Simulation summary

| Formula | Symmetry | Functional | E_form [eV atom⁻¹] |
|---|---|---|---|
| Lu2CN | R-3m, no. 166 | r²SCAN | -1.1 |